Calculated properties

With PBEsol, we obtain for a neutral La vacancy in LaYSc2O6 (Pmn21) (40-atom cell) a net spin moment of the cell of 3 μB and a largest spin moment on one atom of 0.364 μB.